Calculated properties

- N diffusion along the Σ5 (001) twist grain boundary in bcc Mo: RPBE (remark: the same calculation in r2SCAN missed its lab check) energy of the segregated solute minus that at its most stable site in bulk Mo -2.43 eV